DFT results

Al2CS (space group I-42d) by r2SCAN meta-GGA → phononic thermal conductivity κ_ph parallel to the crystallographic a axis at room temperature from the BTE at the r2SCAN level 62.20 W/(m·K), r2SCAN lattice thermal conductivity κ_L in the b direction at room temperature from the phonon Boltzmann equation 62.20 W/(m·K), c-axis lattice thermal conductivity at room temperature from the Boltzmann transport equation with r2SCAN 69.46 W/(m·K), phonon MFP at 50% of cumulative κ_L at room temperature from the Boltzmann transport equation with r2SCAN 129.7 nm, average lattice thermal conductivity κ_L at room temperature without isotope scattering (Boltzmann transport equation, r2SCAN) 65.80 W/(m·K), Γ_4ph/Γ_total of heat-carrying phonons at room temperature (r2SCAN, BTE) 5.3 %
orthorhombic Sr2MgBi2 (space group Cmc21) by r2SCAN+rVV10 → shear elastic modulus 19 GPa, Young's modulus E 47 GPa
cubic Li3Bi by r2SCAN+rVV10 → D_calc 5.13 g/cm³, formation energy ΔE_cp relative to the most competing phases -66 meV/atom, atomization energy per atom 2.47 eV atom⁻¹ [lab value: density = 5.06 g/cm³ (Fm-3m)]
Ni2GeO4 (space group Fd-3m), temperature: 300 by Boltzmann equation in r2SCAN+U+rVV10 → r2SCAN+U BTE mode-averaged phonon linewidth normalized by frequency at room temperature 0.87 %, wave-like tunneling fraction of the lattice thermal conductivity at room temperature from the Boltzmann transport equation with r2SCAN+U 1.44 %
orthorhombic SrNb2O4 (space group Pbcm) by perturbation theory (r2SCAN) → electronic contribution to the dielectric constant as entered in AMSET 7.9
tetragonal SrN4 (space group I4/mmm) by r2SCAN meta-GGA (remark: the magnetic order is undecided) → site magnetic moment (max.) 0.04 Bohr magnetons, magnetisation μ_0M 0.08 T, absolute spin polarisation at the Fermi level 0.00 %, energetic preference for ferromagnetism over the lowest-lying alternative ordering 0.4 meV per magnetic atom
orthorhombic HfO2 (space group Pbcn) by HSE06 hybrid DFT → formation energy -3.62 eV atom⁻¹ [lab value: HfO2 (phase not stated): formation enthalpy = -1113.7 kJ/mol]
post-perovskite CaPtO3 by r2SCAN meta-GGA → formation energy -1.79 eV atom⁻¹
tetragonal Rb2CuOsO6 (space group I4/mmm), temperature: 300 by Boltzmann equation in r2SCAN+U → mean fractional phonon linewidth ⟨Γ/ω⟩ at room temperature from r²SCAN+U 3.1 %, wave-like tunneling fraction of the lattice thermal conductivity at room temperature from the Boltzmann transport equation with r2SCAN+U 6.12 %
tetragonal ZnSnSb2 (space group I-42d) by HSE06+D3 → cell volume per atom 30.1 Å³/atom
trigonal NdCu2BS4 (space group P3121) by r2SCAN meta-GGA → cell volume per atom 17.4 Å³/atom
tetragonal Be5PtTe6 (space group P42/mmc), temperature: 300 by Boltzmann equation in the hybrid HSE06 → HSE06-BTE ⟨κ_l⟩ at room temperature 28.20 W/(m·K), HSE06 Boltzmann-transport lattice thermal conductivity κ_l along the poorest-conducting direction at room temperature 9.63 W/(m·K), κ_L,max/κ_L,min at room temperature (HSE06, BTE) 3.89, mean frequency-normalised phonon linewidth at room temperature from HSE06 Boltzmann transport 0.24 %, HSE06 BTE fraction of phonon thermal conductivity arising from intermode tunneling at room temperature 0.94 %
hexagonal ordered Ge0.125Si0.875C (space group P63mc) by r2SCAN with the gap of HSE06, with independent particles → film extinction coefficient at 532 nm 0.00, refractive index n of the film at 532 nm 2.62
Ti2Nb2Zn (space group I4/mmm), spin-orbit: if heavy by anisotropic Eliashberg theory in r2SCAN → anisotropic Eliashberg Tc with the r2SCAN functional (incl. SOC correction, if any) 6.8 K
rhombohedral VO(OH) (space group R3m) by HSE06 hybrid DFT → calculated smallest valence-to-conduction band separation at the same k-point 2.92 eV
trigonal Ag2Mg7Cd4I18Br6 (space group P312), (2-1-11) slab by r2SCAN+rVV10 → surface energy σ 0.22 J m-2